Nb3Sb [Pm-3n], r2SCAN structure | LAK | mean Fermi velocity vF 3.58 ×10⁵ m/s
gas-phase reaction CoH(CO)4 → CoH(CO)3 + CO | a collision-limit estimate on PBE0-D3(BJ) (remark: not checked against measurements) | upper-limit estimate of log10(k∞ / s⁻¹) at T = 200 °C 1.9 | upper-limit estimate of log10(k∞ / s⁻¹) at T = 300 °C 4.7 | upper-limit estimate of log10(k∞ / s⁻¹) at T = 400 °C 6.8
c-BAs, substitutional zinc on the boron site, q = -1, without phonon-carrier scattering | r²SCAN + T-matrix and Boltzmann transport (remark: this method missed its lab check on dopants that give free carriers) | lattice thermal conductivity κL (300 K, 1e17 defects/cm³) 1420 W m⁻¹ K⁻¹ | κ_lat(300 K) at a defect concentration of 1×10¹⁸ cm⁻³ 1200 W m⁻¹ K⁻¹ | phononic thermal conductivity at 300 K with 1 × 10¹⁹ defects per cubic centimetre 554 W m⁻¹ K⁻¹ | lattice thermal conductivity (LTC) with 1 × 10^20 defects/cm^3 at T = 300 K 158 W m⁻¹ K⁻¹ | phonon heat conductivity for 1 × 10²¹ defects per cubic centimeter at 300 K 56.1 W m⁻¹ K⁻¹
AlI + H⁺ dissociation channel of isolated AlHI⁺ | ωB97M-V//ωB97X-D3(BJ) (remark: not checked against measurements) | energy of dissociation at 0 K 7.82 eV
protonolysis reaction NbCl5(g) + HCOOH(g) → Nb(HCOO)Cl4(g) + HCl(g) | ωB97X-D3(BJ) | length of the newly formed Nb–O bond in the first product 2.17 angstrom | Mayer's bond order for the new niobium-oxygen bond in the first-listed product 1.12 | Hirshfeld charge of Nb in the first product 0.78 e | interatomic distance R(H-Cl) of the newly created bond in the second product 1.28 angstrom | Mayer's bond order for the new hydrogen-chlorine bond in the second-listed product 0.99
defect pyrochlore SrHfO3, stress-free | DFT (PBEsol) (remark: not checked against measurements; the defect-pyrochlore cell's phonons weren't tested) | energy above the perovskite phase 1578.2 meV per formula unit
reaction of [Sn(H2O)5]²⁺ with C3H4N2 in water to give [Sn(C3H4N2)(H2O)3]²⁺ and 2 H2O, ligand, in any protonation state: pyrazole | PBE0-D3(BJ)/SMD//B3LYP-D4 with 12 explicit outer waters (remark: the same calculation in ωB97M-V/SMD missed its lab check; the method's mean absolute error on like measurements is 2.2 log units) | log10 of the stability constant at 25 °C -0.1
gas-phase dissociative ionization e⁻ + BMe2(NHtBu) → BMe(NHtBu)⁺ + CH3 + 2 e⁻ | ωB97M-V//ωB97X-D3(BJ) (remark: not checked against measurements) | 0 K thermochemical limit for the reaction 9.78 eV
a-InGaZnO4 at a low density of 5.24 g/cm³, defect-free, quenched sample 4 | LAK ΔSCF on r²SCAN geometries (remark: such values missed their lab check; a learned potential made the glass) | shift of the mean ΔBE (O 1s − In 3d) from its value in crystalline In2O3 0.17 eV | shift in mean XPS binding energy difference (O 1s − Ga 2p), referenced to crystalline β-phase Ga2O3 -0.17 eV | shift of the mean ΔBE (O 1s − Zn 2p) from its value in crystalline ZnO -0.24 eV
gas-phase dissociative attachment (e + Co(SiCl3)(CO) → SiCl3 + Co(CO)⁻) | r²SCAN-D4//ωB97X-D3(BJ) (remark: not checked against measurements) | 0 K thermochemical limit for the reaction 1.75 eV
polar orthorhombic (Pca21) ZrO2 with Al on 6.25% of the cation sites and compensating vacancies on 1.56% of the O sites, stress-free, one quasi-random Zr30Al2O63 cell, lowest unconstrained path found for polarization reversal in 32 formula units | r2SCAN meta-GGA (remark: not checked against measurements) | ferroelectric switching barrier 22.1 meV per formula unit
reaction Ru(cyclo[CH2CHCHCHCHCH])(CO)3* → Ru(CO)3* + cyclo[CH2CHCHCHCHCH]* on Ru/Si-terminated CsCl-type RuSi(110) | harmonic transition-state theory on rev-vdW-DF2 (remark: this method missed its lab check on barriers; only an estimate, as no saddle converged) | log₁₀ of the forward rate constant kf (s⁻¹) at 200 °C 8.8 | log₁₀ of the forward rate constant kf (s⁻¹) at 300 °C 9.6 | log₁₀ of the forward rate constant kf (s⁻¹) at 400 °C 10.2 | log10 of the reverse rate constant in s⁻¹ at 300 °C, per site at unit coverages 3.1